According to RPBE//rev-vdW-DF2, CH3CH(CH3)NCHCNCH(CH3)CH3(ads) on (Co,Si)-terminated CoSi(100) (Si precoverage = 12.8 atoms/nm²) (1.56 nm² cell) (remark: the same calculation in rev-vdW-DF2 missed its lab check on clean surfaces) has a formation energy relative to CH4(g), NH3(g) and H2(g) of 8.96 eV and a shift in adsorption energy vs. the clean surface (positive if weaker) of -0.11 eV.

According to r2SCAN+rVV10//rev-vdW-DF2, C(ads) on CoAl(110) with Al/Co termination and 3.3 I(ads) per nm² already present (0.91 nm² cell) (remark: the same calculation in rev-vdW-DF2 missed its lab check on clean surfaces; the slab's lower magnetic state isn't used) has a formation energy ΔEf with respect to gaseous CH4 and H2 of 1.54 eV and a shift in adsorption energy vs. the clean surface (positive if weaker) of 0.04 eV.

At the RPBE//rev-vdW-DF2 level, adsorbed CH2C(C)C(C)CH2 on Al/Ru-terminated RuAl(110) (remark: the same calculation in rev-vdW-DF2 missed its lab check) shows a formation energy ΔEf with respect to gaseous CH4 and H2 of 8.40 eV.

At the HISS level, interstitial oxygen near the interface between amorphous SiO2 and amorphous InGaZnO4 in model 2 (6.3 Å into the amorphous InGaZnO4 from interface 2, bonded to 1 Ga + 1 In + 1 Zn at charge +2, bonded to 1 Ga + 1 In + 1 Zn at charge -2, Fermi level at the VBM of amorphous InGaZnO4, against O2 molecules) (remark: one site in one model; not checked against measurements) shows a ΔEf, charge state +2 of -1.77 eV and a ΔEf, charge state +1 of -0.54 eV.

At the HISS level, O interstitial near the HfO2–Si(001) interface (0.5 Å into the amorphous HfO2 from interface 1, the upper (001) face of Si against HfO2, bonded to 1 Hf + 2 Si at charge 0, bonded to 1 Hf + 1 Si at charge -2, Fermi level at the VBM of Si, against O2 molecules) (remark: one site in one model; the defect moves or rebonds away from this site; not converged with the cell's size; not checked against measurements) shows a ΔEf, charge state 0 of -4.64 eV.

At the rev-vdW-DF2 level, SiFCH3 adsorbate on Mo5Si3(110), Si-terminated (remark: this method missed its lab check) shows a ΔE_form (ref. CH4(g), SiH4(g), HF(g), H2(g)) of -1.90 eV.

At the rev-vdW-DF2 level, CH on Al-terminated ZrAl3(110) with the ZrAl₃-type (D0₂₃) structure (remark: this method missed its lab check) shows a formation energy ΔEf with respect to gaseous CH4 and H2 of 1.05 eV.

At the r2SCAN+rVV10//rev-vdW-DF2 level, adsorbed PF2 on Co/Si-terminated CoSi2(110) (remark: the same calculation in rev-vdW-DF2 missed its lab check) shows a formation energy relative to HF(g), PH3(g) and H2(g) of -1.87 eV.

According to HISS, a Ge vacancy near the interface of SiO2 on relaxed Si0.25Ge0.75(001) (6.1 Å into the Si0.25Ge0.75 from interface 2, at a site bonded to 3 Ge + 1 Si, Fermi level at the VBM of Si0.25Ge0.75, against Ge) (remark: one site in one model; not converged with the cell's size; not checked against measurements) has a ΔEf, charge state +1 of 4.02 eV.

At the RPBE//rev-vdW-DF2 level, cyclo[C(CH3)(Si)CHCHCHCH] adsorbed on Sc/Si-terminated ScSi(010) (axes c < a < b) (remark: the same calculation in rev-vdW-DF2 missed its lab check; some starts fell apart, so it may be short-lived) shows a formation energy relative to CH4(g), SiH4(g) and H2(g) of 7.19 eV.

At the rev-vdW-DF2 level, Ir(CH2CH)(C2H4) on Ir(100) (remark: this method missed its lab check) shows a formation energy (reference species: Ir(s), CH4(g), H2(g)) of 2.39 eV.

At the r2SCAN+rVV10//rev-vdW-DF2 level, SiH2CH3 adsorbed on Si-terminated NbSi2(10-12) precovered with 5.2 I per nm² (1.53 nm² cell) (remark: the same calculation in rev-vdW-DF2 missed its lab check on clean surfaces; the layer rearranges into a higher form than its reference, and a lower one may exist) shows a formation energy relative to CH4(g), SiH4(g) and H2(g) of -0.42 eV and a shift in adsorption energy vs. the clean surface (positive if weaker) of 0.46 eV.

According to rev-vdW-DF2, Me-amd adsorbed on Ru(10-15) precovered with 23.6 B per nm² (1.35 nm² cell, Me-amd: N,N'-dimethylacetamidinate) (remark: this method missed its lab check on clean surfaces; the surface itself rearranges; the layer rearranges into a higher form than its reference, and a lower one may exist; the search may have missed a lower arrangement of the layer) has a formation energy relative to CH4(g), NH3(g) and H2(g) of 1.11 eV and a shift in adsorption energy vs. the clean surface (positive if weaker) of -0.81 eV.

According to RPBE//rev-vdW-DF2, SiH2F/NiSi(010) (Ni/Si-terminated, axis convention b < a < c) (remark: the same calculation in rev-vdW-DF2 missed its lab check; a bond is so stretched that an adsorbate may be little more than its pieces; some starts fell apart, so it may be short-lived) has a formation energy relative to HF(g), SiH4(g) and H2(g) of -1.50 eV.

According to rev-vdW-DF2, cyclo[CH(SiI)CHCHCHCH] adsorbed on Si/Ti-terminated C54-TiSi2(131) (axes a < b < c) (remark: this method missed its lab check) has a ΔE_form (ref. HI(g), SiH4(g), CH4(g), H2(g)) of 2.77 eV.

According to DFT-HSE06, self-trapped holes (a peroxide at charge +2) in amorphous Ga-Zn oxide (Ga:Zn = 5:1) (mean over sites at the top of the valence band, Fermi level at the conduction band minimum, against the perfect film) (remark: a learned potential made the glass; not checked against measurements, and a related check on crystals missed) has a ΔEf (charge +2) of 5.11 eV.